DFT results

Sc3SbTe3 (110) (#221) by r2SCAN+rVV10 → work function φ 4.48 eV